Calculated properties

Cl6PmTl3(010) surface (P21/c)
functional: r2SCAN+rVV10
surface energy per unit area: 0.23 J m-2

RhPt2 (Cmcm), (111) surface
functional: r2SCAN+rVV10
E_vac − EF: 5.16 eV

CuLiN4P2 (C2221)
functional: DFT-r2SCAN
net spin moment: 0.00 μB/atom

Ti4W6O25 (Cmcm)
functional: r2SCAN+U
bulk modulus: 89 GPa

AlCrO6V2 (R3)
functional: DFT-HSE06
remark: the magnetic order is undecided
net spin moment: 0.30 μB/atom

FeSc2S4 (Fd-3m)
functional: DFT-r2SCAN
D_calc: 3.14 g/cm^3
decomposition energy ΔEd (compound minus competing phases): 29 meV atom⁻¹
cohesive energy (E_coh): 5.20 eV atom⁻¹

C2Ge2TaV2 (P-3m1)
functional: DFT-PBEsol
net spin moment: 0.00 μB/atom

CdCu2Se4Si (Pmn21)
functional: DFT-r2SCAN
formation energy: -0.47 eV atom⁻¹

Mg4ZnO5 (I4/m)
functional: DFT-r2SCAN
net spin moment: 0.00 μB/atom

CN4Zr5 (C2/m)
functional: DFT-r2SCAN
formation energy: -1.78 eV atom⁻¹

Dy2NH2 (P-3m1)
functional: r2SCAN+rVV10
modulus of rigidity: 84 GPa
Young's modulus: 206 GPa

Tc7CN2 (P-6m2)
functional: DFT-r2SCAN
net spin moment: 0.00 μB/atom

N2ScZr2 (R-3m)
functional: r2SCAN+rVV10
formation energy: -1.72 eV atom⁻¹

Cu2GaAlO4 (P-3m1), N on O's site
functional: the study of a defect (r2SCAN, against HSE06's band edges, with one trapped carrier's self-interaction removed)
mid-gap defect formation energy in the most favourable chemical-potential limit: 2.91 eV

CuGdO2(01-12) surface (R-3m)
functional: the study of adsorption in HSE06+D4 (starting from r2SCAN's structures)
E_ads of OH (HSE06+D4): 0.22 eV

AuGeLi2Te4 (I-42m)
functional: r2SCAN+rVV10
net spin moment: 0.00 μB/atom

Ni3Sc(021) surface (Pmc21)
functional: DFT-r2SCAN
surface energy per unit area: 2.04 J m-2

AlCo2Ge (Pmma)
functional: DFT-r2SCAN
modulus of rigidity: 78 GPa
Young's modulus: 206 GPa

AlAuHf(111) surface (F-43m)
functional: DFT-r2SCAN
remark: may be polar
surface energy per unit area: 1.69 J m-2

CuTaS3 (Pnma), (101) surface
functional: DFT-r2SCAN
surface energy per unit area: 0.30 J m-2

Co5Ni10O16 (R-3m)
functional: r2SCAN+U
largest atom-resolved magnetic moment: 2.57 μ_B
energy gain of the FM state over the most stable alternative spin configuration: -88 meV per magnetic atom

SSe2Zn3 (Imm2)
functional: r2SCAN+rVV10
D_calc: 5.01 g/cm^3
decomposition energy ΔEd (compound minus competing phases): 6 meV atom⁻¹
cohesive energy (E_coh): 3.13 eV atom⁻¹

B2BaO4(11-3) surface (P21/c)
functional: r2SCAN+rVV10
surface energy per unit area: 0.87 J m-2

CuO2Y (P21/m)
functional: r2SCAN+U
bulk modulus: 106 GPa